Computed values

hexagonal RuZn₂Si in P6₃/mmc, no. 194; PET-OMat-S (machine-learned potential); second-order elastic constant C44: 64.44 GPa; Poisson's ratio (Voigt–Reuss–Hill average): 0.327; isotropic aggregate V_P: 5.280 km s⁻¹; S-wave velocity of the polycrystalline material: 2.679 km s⁻¹; Debye temperature from elastic wave velocities: 362.6 K
HfTi7S8 in P-6m2; PET-OMAD-S (machine-learned potential); second-order elastic constant C44: 139.2 GPa; Γ-point frequency of the computational cell's topmost phonon branch: 390.7 1/cm; E_mix (ref. TiS and HfS, both P6̄m2): 9.479 meV/atom; Poisson's ratio (Voigt–Reuss–Hill average): 0.201; isotropic aggregate V_P: 7.220 km s⁻¹; S-wave velocity of the polycrystalline material: 4.418 km s⁻¹
HgInPSe in R3m; PET-OMat-S (machine-learned potential); second-order elastic constant C44: 19.08 GPa; Poisson's ratio (Voigt–Reuss–Hill average): 0.302; isotropic aggregate V_P: 3.522 km s⁻¹; S-wave velocity of the polycrystalline material: 1.874 km s⁻¹; Debye temperature from elastic wave velocities: 204.4 K
rhombohedral NaLi₂WO₃F₃ in R3, no. 146; PET-MAD-S 1.6 (machine-learned potential); second-order elastic constant C44: 30.97 GPa; Γ-point frequency of the computational cell's topmost phonon branch: 924.0 1/cm; E_mix (ref. Na₃WO₃F₃ and Li₃WO₃F₃, both R3): -1.999 meV/atom; Poisson's ratio (Voigt–Reuss–Hill average): 0.252; isotropic aggregate V_P: 4.600 km s⁻¹; S-wave velocity of the polycrystalline material: 2.649 km s⁻¹